Computed values

tetragonal Ir3Al (I4/mcm), at 15 gigapascals; PBEsol; density of states within about 0.2 eV of the Fermi energy 0.728 states/eV per atom
cubic Hf3Pt (Pm-3n); WC; density of states within about 0.2 eV of the Fermi energy 1.123 states/eV per atom
monoclinic TaW2S6 (Cm), uniaxial strain ε = +1.6% along [010]; r²SCAN+D3(BJ); density of states within about 0.2 eV of the Fermi energy 0.278 states/eV per atom; strain energy 3.038 meV per atom; σ (uniaxial, tension positive) 3.427 GPa
CuTlO2 (P-4m2); PBEsol; density of states within about 0.2 eV of the Fermi energy 0.646 states/eV per atom; ⟨vF⟩ 1.369 10⁵ m/s; C11 178.8 GPa; C12 100.2 GPa; C13 94.52 GPa; C33 80.03 GPa
monoclinic HfZrFe7 (Cm); SCAN+rVV10; density of states within about 0.2 eV of the Fermi energy 0.592 states/eV per atom; spin polarization near the Fermi level -12.14 %; maximum site-projected spin moment 2.534 μ_B
cubic RuPtP (F-43m), +1% equibiaxial strain in (110); rev-vdW-DF2; density of states within about 0.2 eV of the Fermi energy 0.354 states/eV per atom; ⟨vF⟩ 8.198 10⁵ m/s
cubic WNi7 (Fm-3m), uniaxial strain ε = +1.6% along [111]; r2SCAN; density of states within about 0.2 eV of the Fermi energy 0.843 states/eV per atom; spin polarization near the Fermi level -43.57 %
Sc3GaO (C2/c); HISS; density of states within about 0.2 eV of the Fermi energy 0.295 states/eV per atom; energy difference ΔE with respect to the Pm-3m phase 6.18 meV per atom